Calculated properties

optB88-vdW//rev-vdW-DF2 predicts that the reaction CH2N* → CH2* + N* on Mo(111) (remark: the same calculation in rev-vdW-DF2 missed its lab check) has an activation energy (Ea) relative to the adsorbed reactant state of 0.79 eV.
r2SCAN+rVV10//rev-vdW-DF2 gives SiCHCH2(ads) → CH2CH(ads) + Si(ads) on Al-terminated θ-phase CuAl2(001) (remark: the same calculation in rev-vdW-DF2 missed its lab check; the surface itself rearranges) an activation energy (Ea) relative to the adsorbed reactant state of 0.55 eV.
optB88-vdW//rev-vdW-DF2 predicts that Al(CH3)F* dissociation into AlF* and CH3* on the Al/Rh-terminated RhAl(110) surface (remark: the same calculation in rev-vdW-DF2 missed its lab check) has an activation energy (Ea) relative to the adsorbed reactant state of 0.77 eV.
RPBE//rev-vdW-DF2 predicts that the loss of one H atom from adsorbed AlHCl2 to the Al/Sc-terminated Al3Sc(111) surface, leaving AlCl2* and H* has an activation energy (Ea) relative to the adsorbed reactant state of 0.05 eV and an ETS relative to the gas-phase reactant of -0.98 eV.
r2SCAN+rVV10//rev-vdW-DF2 gives the decomposition of surface-bound HCO to surface-bound CO and hydrogen adatom on W(110) (remark: the same calculation in rev-vdW-DF2 missed its lab check) an activation energy (Ea) relative to the adsorbed reactant state of 0.94 eV.
RPBE//rev-vdW-DF2 predicts that SiCl2I2* → SiCl2I* + I* on the Si-terminated Mo3Si(110) surface (remark: the barrier may be too low, as DFT didn't follow the whole path; the saddle is mainly another motion than the bond's breaking) has an activation energy (Ea) relative to the adsorbed reactant state of 0.17 eV and an ETS relative to the gas-phase reactant of -0.43 eV.
r2SCAN+rVV10//rev-vdW-DF2 predicts that N–O bond scission of NO* to N* + O* over Ir(111) (remark: the same calculation in rev-vdW-DF2 missed its lab check) has an activation energy (Ea) relative to the adsorbed reactant state of 1.30 eV.
optB88-vdW//rev-vdW-DF2 predicts that the loss of one H atom from adsorbed CH3NC to the Al/Co-terminated CoAl(110) surface, leaving CH2NC* and H* (remark: the same calculation in rev-vdW-DF2 missed its lab check) has an activation energy (Ea) relative to the adsorbed reactant state of 1.20 eV.
r2SCAN+rVV10//rev-vdW-DF2 predicts that bond cleavage in Mo(NH3)Cl* yielding Mo(NH2)Cl* and H* on the Mo/N-terminated (001) facet of β-phase Mo2N (remark: the same calculation in rev-vdW-DF2 missed its lab check) has an activation energy (Ea) relative to the adsorbed reactant state of 0.80 eV.
r2SCAN+rVV10//rev-vdW-DF2 gives the reaction SiF3CH3* → SiF2CH3* + F* on Si-terminated PtSi(011) (axes b < a < c) (remark: the same calculation in rev-vdW-DF2 missed its lab check) an activation energy (Ea) relative to the adsorbed reactant state of 0.93 eV and an ETS relative to the gas-phase reactant of 0.59 eV.
RPBE//rev-vdW-DF2 gives the loss of one Cl atom from adsorbed SiClF to the Co/Si-terminated CoSi(100) surface, leaving SiF* and Cl* (remark: the saddle has no imaginary mode on a rigid slab) an activation energy (Ea) relative to the adsorbed reactant state of 0.36 eV.
rev-vdW-DF2 gives the elementary step SiClN(CH3)2* → N(CH3)2* + SiCl* over the Si termination of C49-TiSi2(021) indexed with a < c < b (remark: this method missed its lab check) an activation energy (Ea) relative to the adsorbed reactant state of 0.28 eV.